Calculated properties

interstitial O in amorphous InGaZnO4, at a site where it rests at charge 0 as a peroxide ion, with O bonded to Ga at 1.85 Å, In at 2.28 Å, In at 2.29 Å, and O bonded to Zn at 1.96 Å, In at 2.22 Å by DFT-r2SCAN (remark: a learned potential made the glass; not checked against measurements, and a related check on crystals missed; the RPA puts such levels lower in energy; one site in one model) -> transition level below conduction band (0/-2) 0.85 eV
gas-phase dissociative electron attachment e⁻ + SbH2Et → SbH2⁻ + C2H5 by PBE0-D3(BJ)//ωB97X-D3(BJ) (remark: not checked against measurements) -> thermochemical threshold energy at 0 K 0.90 eV
a free-standing (011) film of 8 cation layers cut from polar orthorhombic (Pca21) Hf0.5Zr0.5O2, polar axis c, Hf and Zr in alternate planes, with 1 × (OH⁻ added on the positive face and H⁺ added on the negative face) per 37 Å² cell by r2SCAN on r2SCAN+rVV10 geometries (remark: not checked against measurements) -> surface energy (mean of both faces, relative to the crystal and free H2O at 0 K) 1.17 J/m², energy relative to the bulk monoclinic (P21/c) phase and free H2O at 0 K 397.9 meV per cation, energy of the crystal that it was cut from relative to the bulk monoclinic (P21/c) phase 54.6 meV per cation
vapor-phase conversion of Al(C2H5)3 and AlH3 into AlH(C2H5)2 and AlH2(C2H5) by exchange of ligands by ωB97M-V//ωB97X-D3(BJ) -> Eckart tunneling factor at the highest transition state (100 °C) 1, Eckart tunneling factor at the highest transition state (200 °C) 1, Eckart tunneling factor at the highest transition state (300 °C) 1, Eckart tunneling factor at the highest transition state (400 °C) 1
AlAs, Ni dopant on an Al site (NiAl) by r2SCAN with HSE06 band edges (remark: less sure for a partly filled d or f shell; a charge may not be stable; this method missed its lab check) -> transition level above valence band (-1/-2) 2.04 eV, transition level below conduction band (-1/-2) 0.05 eV
surface decomposition of HCO* to CO* + H* on the Si termination of tetragonal-phase MoSi2(112) by harmonic transition-state theory on r2SCAN+rVV10//rev-vdW-DF2 (remark: the same calculation in rev-vdW-DF2 missed its lab check on barriers) -> log10 of the forward rate constant in s⁻¹ (200 °C) 2.4, log10 of the forward rate constant in s⁻¹ (300 °C) 4.5, log10 of the forward rate constant in s⁻¹ (400 °C) 6.1, log10 of the backward rate constant in s⁻¹ (300 °C, per site at unit coverages) 5.3
NH2/NH-terminated β-Si3N4(0001) (6.0 NH2 nm⁻², 6.0 NH nm⁻²), gain peak (mostly the antisymmetric deformation of CH3 bonded to N; the higher in wavenumber of 2 such) in the infrared difference spectrum (after less before, reacting groups only, field normal to the surface, 20 cm-1 line width) of the step N-H* + SiMe3(NMe2) → N-SiMe2(NMe2)* + CH4, simulation cell of 1.5 nm² by r2SCAN+rVV10 (remark: not checked against measurements; the product may have lower forms) -> infrared intensity gained (per cell, as that of one line of the same height) 12 km/mol
quartz (O2Si) (P3221), F–B complex (FO–BSi), charge 0, C1 symmetry, local vibrational mode: the 4th highest of 5, mainly a stretch of Si-F, in a phonon gap by DFT-r2SCAN (remark: its lab check passed, but had no case like this) -> isotope shift of the harmonic wavenumber (³⁰Si in place of ²⁸Si at a Si 1.58 Å from the defect's F) -13.6 cm-1
PF3/Pt(111) by r2SCAN+rVV10//rev-vdW-DF2 (remark: the same calculation in rev-vdW-DF2 missed its lab check) -> adsorption energy (negative if bound) -2.27 eV, formation energy (against HF(g), PH3(g) and H2(g)) -3.67 eV
wurtzite-type GaN containing Hf at 18.8% of cation sites and charge-balancing cation vacancies at 6.25% of cation sites, cell and ions relaxed to zero stress, single Ga36Hf9N48 SQS cell by DFT-PBEsol (remark: the same calculation in r2SCAN+rVV10 missed its lab check) -> optical permittivity perpendicular to c 6.21, optical permittivity along c 6.44
one H atom on free-standing graphene with a single C vacancy, at the transition state for passing through by r2SCAN+rVV10 -> distance from the sheet's mid-plane 0.00 Å, Bader charge of H 0.17 e, magnetic moment in the PAW sphere of H 0.00 μB, shortest distance from the guest H to the sheet's C 1.04 Å, largest displacement of an atom of the sheet 0.07 Å, deformation energy of the sheet 0.18 eV
amorphous Ta2O5 with 4.7 OH per nm², reaction O-H* + Ru(EtCp)2 → O-Ru(EtCp)* + EtCpH (Ru(EtCp)2 = bis(ethylcyclopentadienyl)ruthenium) at a full inhibitor layer of acetic acid (bound by AcOH + OH* → C2H3O2* + H2O; 3.9 per nm²), less one molecule per cell,, 1.27 nm² cell by HSE06-D3(BJ)//r2SCAN+rVV10 (remark: not checked against measurements; one patch of a glass that a learned potential made; other bonds change too; the slab has a lower form) -> reaction energy (from the separated reactants to the adsorbed products) 0.07 eV, reaction energy (from the separated reactants to the separated products) 1.30 eV
atomic Br adsorbed on bare anatase TiO2(101), θ = 0.86 nm⁻² by RPBE-D3//r2SCAN+rVV10 (remark: not checked against measurements) -> adsorption energy (negative if bound) -0.38 eV, adsorption energy (against half a free Br2 molecule) 0.73 eV
Mo(110) (clean surface), Cl atom (in Cl3W; bonded to W, and to 2 Mo of the surface; Cl-W 2.68 Å, Cl-surface Mo 2.60 to 2.68 Å) of the adsorbed product of the step WCl4* → WCl3* + Cl* (earlier: WCl5 dissociates at its bond to Cl), θ = 0.89 nm⁻² by r2SCAN ΔSCF on r2SCAN+rVV10 geometries (remark: its lab check passed, but had no case like this; the product may have lower forms) -> core-level Cl 2p3/2 binding energy (from the Fermi level, calibrated to one measured line) 198.89 eV
cubic In2O3, vacancy–Zn complex (VIn–ZnIn), charge -1, spin 1/2, on the In site with 6 O at a mean 2.18 Å and the In site with 6 O at a mean 2.19 Å, about C1 symmetry, nucleus: Zn with 5 O at 2.04 to 2.17 Å, part of the defect, 2.73 Å from the atom with the most spin by DFT-HSE06 -> quadrupole coupling eQVzz/h of ⁶⁷Zn 17.0 MHz, field-gradient asymmetry η 0.14, net spin on the atom (in its Voronoi cell) 0.001 electrons, net s spin on the atom (in its PAW sphere) -0.001 electrons, net d spin on the atom (in its PAW sphere) 0.001 electrons
Ru (P63/mmc), triangular 15-atom Ru islands on the (0001) surface, unreconstructed, one layer high on the crystal's own sites, 6×6 cell, one bounded by A steps (square microfacets) and one by B steps (triangular microfacets) by DFT-PBEsol (remark: not checked against measurements; includes the corners and the periodic images) -> energy of the A-step island minus the B-step island's 1654 meV, energy of the A-step island minus the B-step island's (per atomic spacing of perimeter) 100.6 meV
Al3Sc (Pm-3m), randomly placed interstitial N atoms, 5.8 per 100 lattice sites by DFT-PBEsol -> root-mean-square displacement of the atoms from their lattice sites 0.06 Å, largest principal strain against the perfect crystal at equal volume (in any cell, uncertain by up to 2 points) 0.4 %, mean number of Al neighbors of an interstitial 4, mean number of Sc neighbors of an interstitial 2
the reaction CoHCl* → CoCl* + H* on Al/Co-terminated CoAl(110) by rev-vdW-DF2 (remark: this method missed its lab check; the program warned about an electronic state) -> activation barrier from the adsorbed reactant 0.05 eV
unmodified cobalt (0001), ordered monolayer of the sulfonic acid C8H18O3S (R-SO3H → RSO3* + ½ H2, R = octyl) by rev-vdW-DF2 (remark: this kind of calculation missed its lab check) -> packing density with the lowest energy per molecule (out of 3.17, 3.81 and 4.76) 4.76 molecules/nm²
near-interface Zn_Al in an a-Al2O3/a-InGaZn4O7 stack, at a depth of 0.9 Å in amorphous Al2O3 from interface 1, 4-fold coordinated by O by HISS (remark: one site in one model; the same calculation in HSE06 missed its lab check) -> transition level above valence band of amorphous InGaZn4O7 (0/-1) 1.12 eV
amorphous Ga-Zn-O with Ga:Zn = 1:5, O atom (bonded to 2 Ga and 2 Zn; 3.49 Å from the defect) at an O vacancy (charge 0; the missing O was bonded to 1 Ga and 2 Zn; nearest metals Ga at 1.6 Å, Zn at 1.6 Å, Zn at 1.7 Å, Zn at 3.2 Å and Ga at 3.3 Å) by DFT-r2SCAN (remark: such values missed their lab check; a learned potential made the glass) -> quadrupole coupling C_Q of ¹⁷O -1.89 MHz, field-gradient asymmetry η 0.42
adsorbate-free Si(100) with p(2×2) dimer buckling, reaction GeH4 → GeH3* + H*, supercell area 1.18 nm², p_gas = 10 Pa by transition-state theory on rev-vdW-DF2//r2SCAN+rVV10 (remark: this method missed its lab check on sticking probabilities; a lower path may exist) -> Arrhenius activation energy of the reaction from the adsorbed state (250 °C) 0.35 eV, log10 of the rate constant of the reaction from the adsorbed state in s⁻¹ (250 °C) 9.0, log10 of the reverse rate constant in s⁻¹ (250 °C) -7.0, log10 of the reaction probability per collision (250 °C) -2.6
amorphous Al2O3 surface with OH at an areal density of 7.2 nm⁻², C atom (bonded to 3 H and F) of intact adsorbed CH3F, θ = 0.90 nm⁻² by r2SCAN on r2SCAN+rVV10 geometries (remark: one small patch, and a learned potential made the glass; the surface is metastable, as it has a lower form; less sure, as electrons probably drifted into a level that the hole pulls down) -> Bader charge of C (with the core hole, counting its charge) -0.51 e, adsorbate's gain of Bader electrons with the core hole (which overstates the charge transfer) 0.15
a free-standing (100) film of 8 cation layers cut from tetragonal (P42/nmc) HfO2, indexed on a 3.6 × 3.6 × 5.2 Å cell, with 3 × (O added as a peroxide) on each face per 37 Å² cell by one-shot HSE06 on r2SCAN+rVV10 orbitals and geometries (remark: not checked against measurements; it may have no barrier to the lower form; only metastable; the k-mesh can miss a band edge) -> ionisation energy (face with the higher vacuum level) 8.49 eV, ionisation energy (face with the lower vacuum level) 8.08 eV, electron affinity (face with the higher vacuum level) 3.80 eV, electron affinity (face with the lower vacuum level) 3.40 eV, calculated band gap (counting any surface states) 4.68 eV
gas-phase dissociative electron attachment e⁻ + Ga(NEt2) → Ga⁻ + NEt2 by r2SCAN-D4//ωB97X-D3(BJ) (remark: not checked against measurements; an atom's spin-orbit lowering may be too small) -> thermochemical threshold energy at 0 K 2.55 eV
amorphous In-Ga oxide (In:Ga = 1:5), O atom (neighbours Ga at 1.89 Å (which has 5 O), In at 2.11 Å (6 O), In at 2.14 Å (5 O); 2.81 Å from the defect) at an O vacancy holding one H (charge -1; as H on metal; the missing O was bonded to 1 In and 2 Ga; nearest metals Ga at 1.9 Å, In at 2.0 Å, Ga at 2.4 Å, Ga at 3.4 Å and Ga at 3.6 Å) by LAK on r2SCAN geometries (remark: such values missed their lab check; a learned potential made the glass; metals trap two of the electrons, and in HSE06 such forms are almost never as stable as charge +1) -> quadrupole coupling C_Q of ¹⁷O 3.09 MHz, field-gradient asymmetry η 0.54
MgO (Fm-3m), vacancy of Mg next to interstitial H, charge +1, spin 1, about Cs symmetry, nucleus: O with 6 Mg at 2.08 to 2.14 Å, 5.11 Å from the atom with the most spin, mean of 2 alike by DD-PBE0 on HSE06 geometries (remark: HSE06, which gave the structure, may spread the hole too far) -> isotropic ¹⁷O hyperfine coupling a -1.27 MHz, axial ¹⁷O hyperfine coupling b (A∥ = a + 2b) -2.45 MHz, quadrupole coupling eQVzz/h of ¹⁷O -0.74 MHz, net spin on the atom (in its Voronoi cell) 0.026 electrons
a-InGaZnO (In:Ga:Zn = 1:3:6), O atom (bonded to 4 Zn; 2.86 Å from the defect) at an O vacancy holding one H (charge +1; as H on metal; the missing O was bonded to 2 Ga and 2 Zn; nearest metals Ga at 1.8 Å, Ga at 2.3 Å, Zn at 2.3 Å, Zn at 2.5 Å and Zn at 3.2 Å) by LAK on r2SCAN geometries (remark: such values missed their lab check; a learned potential made the glass) -> quadrupole coupling C_Q of ¹⁷O 2.65 MHz
splitting of a free LaO(OH) molecule into neutral La(OH) and O fragments by r2SCAN-D4//ωB97X-D3(BJ) (remark: not checked against measurements) -> bond dissociation energy at 0 K 7.28 eV
an isolated pair of neutral He and La atoms, lowest electronic state found, spin-unrestricted by scalar-relativistic CCSD(T) (remark: unlike r2SCAN's) -> net number of unpaired spins (2.4 Å apart) 1, net number of unpaired spins (2.6 Å apart) 1, net number of unpaired spins (2.8 Å apart) 1, net number of unpaired spins (3 Å apart) 1, net number of unpaired spins (3.25 Å apart) 1
Ga2S3 monolayer in the α-In2Se3 structural family, in a form with sixfold metals and the middle anion moved along a lattice vector, on its own relaxed lattice by r2SCAN+rVV10 (remark: not checked against measurements) -> energy relative to the polar form 80.46 meV per 5-atom cell
Si2Ti (Cmcm), Si vacancy defect (VSi), Wyckoff site with 4 equivalent positions per conventional cell, point symmetry m2m, lowest such form identified by RPBE + dilute-defect thermodynamics with r2SCAN vibrations (remark: the same calculation in r2SCAN missed its lab check on diffusion in compounds) -> log10 of the equilibrium concentration per lattice site at 400 °C (stoichiometric crystal) -5.9, log10 of the equilibrium concentration per lattice site at 400 °C (0.2 at.% excess Si) -7.7, log10 of the equilibrium concentration per lattice site at 400 °C (0.2 at.% excess Ti) -2.3